Calculated properties

When the reaction CCC* → C2* + C* on Si-terminated Mo3Si(110) is calculated with r²SCAN+rVV10//rev-vdW-DF2 (remark: not checked against measurements), the ΔE_rxn (species adsorbed separately) is 0.35 eV.

We ran rev-vdW-DF2 on Br in place of one Si atom in the top plane of the Mo/Si-terminated tetragonal MoSi2(110) surface (Br shifts off the site during geometry optimization) (remark: this method missed its lab check on pure metals) and found that its reaction energy for substituting Br for Si, consuming HBr(g) and yielding ½ H2(g) and Si(s) is -0.63 eV and its seg. energy (ref. like site at depth 4.5 Å, negative favors this site) is -4.45 eV.

When tricarbonyl(trimethylenemethane)ruthenium adsorbed on a full inhibitor layer of ethanol (bound by EtOH + OH* → C2H5O* + H2O; 4.7 per nm²) on amorphous Ta2O5 with 4.7 OH/nm² (in-plane cell area 1.27 nm², pressure of the gas 10 Pa) is calculated with transition-state theory on rev-vdW-DF2//r²SCAN+rVV10 (remark: not checked against measurements; one patch of a glass that a learned potential made; the slab has a lower form; with estimated vibrations), the lg θ_eq for molecular adsorption at 250 °C, with no reactions considered is -10.5.

When w-Al0.67Sc0.33N with Be at 6.25% of the metal sites and charge-balancing vacancies at 2.08% of the N sites (fully relaxed Al29Sc16Be3N47 supercell, one special quasi-random structure) is calculated with DFT-HSE06, the stiffened longitudinal acoustic velocity along c is 8.80 km/s.